First-principles data

Bi2OS2 (space group C2/m) | rVV10 | mean electron effective mass: 0.25 electron masses
Fr2AgAuCl6 (space group I4/mmm), neutral Cl vacancy (next to 1 Ag), 30-atom cell, from the pure elements | r²SCAN+rVV10 (remark: doubtful: it includes the strain energy of another functional's geometry) | formation energy: 2.1 eV
Pb2Si3Ge5 (space group Imm2) | PBEsol | volume: 25 Å³ per atom
Pd2SeS3 (space group P21), Te substituting for Se, 1 in 4 | MACE-MPA-0 (machine-learned potential) (remark: doubtful: it includes the strain energy of another functional's geometry) | substitution energy: 0.1 eV
In2BiS4 (space group Imma, #74) | r²SCAN | lattice constant a: 7.933 Å | lattice constant b: 8.105 Å | lattice constant c: 11.32 Å | density: 5.172 g/cm³ | mean distance to the nearest neighbour: 2.634 Å | mean distance from S to its 4 nearest neighbours: 2.720 Å
InGa3Se4, 2D sheet | HSE06 (remark: doubtful) | electron affinity: 3.8 eV
(010) Si2GeSn surface (space group Fmm2, #42), 19.4 Å slab, dangling bonds saturated with H | EV93 | electron affinity: 3.4 eV
(110) K2LiInAs2 surface (space group Cmce, #64), d_slab = 9.9 Å | TM (remark: doubtful: it includes the strain energy of another functional's geometry) | surface energy: 0.5 J/m²
Ni6CuIn5 (space group P-6m2, #187), Pd incorporated on the Ni sublattice, substituted fraction x = 1/18 | PET-OMat-S (machine-learned potential) | substitution energy: -0.4 eV
Cd4SnSe5 (space group I4/mmm) | r²SCAN | density of states within about 0.2 eV of the Fermi level: 0.119 states/eV per atom
ZnAlAsSe (space group R3m), Sb substituting for Se, 1 in 7 | PBE0 | calculated gap between filled and empty levels: 0.000 eV
Ga5Al2As7 (space group Imm2), Si substituting for Ga (site 3 of 3), 1 in 10 | LDA (remark: doubtful: it includes the strain energy of another functional's geometry) | substitution energy: 1.3 eV
MnAl4 (space group I4/m), (110) surface, 8.8 Å film | TASK (remark: doubtful) | work function: 4.2 eV
CuO (space group P4_2/mmc, #131), Cr incorporated on the Cu sublattice, substituted fraction x = 1/16 | HSE12s | net spin moment of the cell: 3 μB | largest spin moment on one atom: 3.127 μB
SrNiGe2 (space group Cmmm), (100) surface, 10.3 Å film | HSEsol (remark: doubtful: it includes the strain energy of another functional's geometry) | surface energy: 1.0 J/m²
YPt4Ge, (001) thin film, roughly 14 angstroms thick, using the ordered phase's crystallographic axes, outermost yttrium atoms replaced by lutetium | HISS | work function: 4.1 eV